Computed values

* wurtzite MgTe (space group P63mc), +2.4% biaxial strain in the (11-20) plane, other dimensions held: DFT-PBE computed band gap 2.09 eV [measured: unstrained MgTe (β, wurtzite, P63mc): band gap = 3.49 eV (direct)]
* monoclinic ordered AlP₀.₅As₀.₅ (space group #9): MACE-MPA-0 (machine-learned potential) volume 21.9 Å³ per atom
* hexagonal close-packed Al, hexagonal close-packed starting structure: DFT-PBEsol bulk modulus 79 GPa [measured: Al (Fm-3m): bulk modulus = 70 GPa (approximate)]
* trigonal S₅Se₅Sn₃Ti₂ (space group #156), +3% (0001) biaxial strain, out-of-plane dimension fixed: PBE+D3(BJ) mean distance to the nearest neighbour 2.606 Å, shortest distance from S to its first shell of neighbours 2.471 Å, longest distance from S to its first shell of neighbours 2.615 Å
* tetragonal PbPt₆Sb (space group #123), uniaxially strained by +1.5% along [110]: RPBE+SOC computed band gap 0.00 eV
* monoclinic HfMoO₅ (space group #12), Cm site ordering, fraction of unlike pairs = 86%: WC (remark: doubtful) mean electron mass 0.80 electron masses
* TlO4Cl (space group F-43m): DFT-PBE (remark: doubtful) hole mass (harmonic mean over directions) 3.475 m_e
* rhombohedral ordered Hg₀.₅Cd₀.₅S₀.₅Te₀.₅ (space group #160), ε_biax = +0.75% in the (101̄0) plane: PET-OMAD-S (machine-learned potential) volume 29.7 Å³ per atom